Compound & Method & Density of states within about 0.2 eV of the Fermi level [states/eV per atom] \\
\hline
C15 HfZn2 & DFT-LDA & 1.107 \\